r2SCAN gives Cd2Pb8Te3SSe6 [Pm] (remark: doubtful: it includes the strain energy of another functional's geometry) a mixing enthalpy with respect to R3m Pb4CdS2Se3 and R3m Pb4CdTe2Se3 of 5.159 meV/atom.